With rev-vdW-DF2, we obtain for W(C₂H₅)Cl₄ adsorbed on the W (110) facet (remark: this method missed its lab check; some starts fell apart, so it may be short-lived) an energy of formation from W(s), CH₄(g), HCl(g) and H₂(g) of -4.24 eV.

Calculations on a surface Mo atom (bonded to H and 10 Mo, and to 2 C of the adsorbate; 0.1 Å above the adsorbate-free surface's top heavy atom) beside the adsorbed product of the step Et* → CH2=CH2* + H* (earlier: Et is adsorbed alone) on bare Mo(110) (coverage 0.89 per nm²) with RPBE ΔSCF on r2SCAN+rVV10 geometries (remark: the product may have lower forms) yield a binding energy of the Mo 3d5/2 photoemission line (zero at the Fermi level, calibrated using one measured line) of 227.86 eV and a Mo 3d5/2 binding energy shift relative to the substrate peak of -0.03 eV.

With transition-state theory on HSE06-D3(BJ)//r2SCAN+rVV10, we obtain for bis(ethylcyclopentadienyl)ruthenium adsorbed on a full inhibitor layer of bis(dimethylamino)dimethylsilane (bound by SiMe2(NMe2)2 + H* → SiC4H12N* + C2H7N; 2.0 per nm²) on β-Si₃N₄(0001) surface with OH and NH densities of 6.0 and 6.0 nm⁻², respectively (surface cell area 1.50 nm², p = 10 Pa) (remark: not checked against measurements; the slab has a lower form; with estimated vibrations) a log10 of the equilibrium site occupancy (fraction of sites) by the intact molecule at 250 °C, neglecting reactions of -8.7.

With DFT-r2SCAN, we obtain for a substitutional Pt atom neighboring the O interstitial in Si-I (charge 0, Cs symmetry, atom: the defect's O, with 2 Si as neighbours) an Einstein frequency along the stiffest axis (all other atoms fixed) of 1003 1/cm, a single-atom vibrational frequency along the axis of intermediate stiffness with all other atoms frozen of 170 1/cm and an Einstein wavenumber along the softest principal axis (all other atoms fixed) of 138 1/cm.

Calculations on Cl on O's site in amorphous In-Ga oxide (In:Ga = 3:1) (at an O site originally bonded to Ga at 1.89 Å, Ga at 1.98 Å, In at 2.15 Å, In at 2.45 Å) with HISS (remark: a learned potential made the glass; not checked against measurements; one site in one model) yield an O vacancy filling energy relative to ½Cl₂ (q = 0 empty, q = +1 filled, E_F at the CBM, negative if exothermic) of -1.82 eV and an O vacancy filling energy relative to ½Cl₂ (q = +2 empty, q = +1 filled, E_F at the CBM, negative if exothermic) of -0.82 eV.

Calculations on interstitial Co in wurtzite GaN [P63mc] (charge +1, spin 1, about C3v symmetry, nucleus: Ga with 4 N at 1.94 to 1.95 Å, 4.06 Å from the atom with the most spin, mean of 3 alike) with DD-PBE0 on HSE06 geometries yield a C_Q(⁶⁹Ga) of 7.34 MHz and an integrated spin magnetization in the atom's Voronoi volume of 0.010 electrons.

With DFT-r2SCAN, we obtain for an O atom (bonded to 2 Ga and 1 Zn; 3.21 Å from the defect) at interstitial H (charge -1; as H on metal; nearest metals Zn at 1.6 Å, In at 1.9 Å, Ga at 2.8 Å, In at 2.9 Å and In at 2.9 Å) in amorphous 1:2:1 indium-gallium-zinc oxide (remark: not checked against measurements; a learned potential made the glass; usually not the lowest form at this charge; without the cell's charged background, about 0.2 eV higher per unit of positive charge; with the core hole its sign may differ) an initial-state ΔBE(O 1s) vs. the O mean in the defect-free film of -0.26 eV and an O 1s BE shift (initial state only, same atom, defective minus pristine) of -0.09 eV.

With rev-vdW-DF2//r2SCAN+rVV10, we obtain for bis(ethylbenzene)molybdenum adsorbed on a full inhibitor layer of aniline (bound by aniline → C6H6N* + ½ H2; 4.5 per nm²), less one molecule per cell, on bare TiN(100) slab (slab cell with a surface area of 1.78 nm²) (remark: not checked against measurements; a structure isn't fully relaxed) a molecular adsorption energy (negative if bound) of -0.75 eV.

With LC-ωPBE-D3(BJ)/SMD//B3LYP-D4, we obtain for Si–O hydrolysis (cluster: Si(OH)₃-OSi(OH)₃, model for: SiO₂, reagent and solvent: water) (no further explicit waters, etchant at 1 mol/L, associative path) (remark: this method missed its lab check; the change with temperature is unreliable) a per-bond log10 TST rate (rate in s⁻¹) in water alone at T = 80 °C of -8.5 and a per-bond log10 TST rate (rate in s⁻¹) in water alone at T = 160 °C of -5.6.

With optB88-vdW//rev-vdW-DF2, we obtain for the dissociation of CH₃N* into CH₃* and N* on the Si-terminated TiSi(210) surface (lattice parameters b < c < a) (remark: not checked against measurements) a ΔE of reaction with adsorbates at infinite separation of 0.17 eV.

Calculations on near-interfacial O_i defect in an a-HfO₂/a-InGaZnO₄ stack (0.5 Å into the amorphous HfO2 from interface 1, bonded to 1 Hf + 1 O + 1 Zn at charge 0, bonded to 1 Hf + 1 In + 1 Zn at charge -2, Fermi level at the VBM of amorphous InGaZnO4, against O2 molecules) with DFT-HSE06 (remark: one site in one model; not checked against measurements) yield a formation energy, charge state 0 of 0.47 eV.

Calculations on HN(CH₃)₂* dissociation to N(CH₃)₂* and H* on C54-phase TiSi₂(131) with mixed Si/Ti termination (indexed with a < b < c) with harmonic transition-state theory on RPBE//rev-vdW-DF2 yield a log₁₀ of the forward rate constant k_f (s⁻¹) at 200 °C of 4.5, a log₁₀ of the forward rate constant k_f (s⁻¹) at 300 °C of 6.0, a log₁₀ of the forward rate constant k_f (s⁻¹) at 400 °C of 7.0, a log10 of the site-normalized backward rate constant in s⁻¹ at unit coverages, 300 °C of 6.7 and a log10 of the reactive sticking coefficient at 300 °C of -3.2.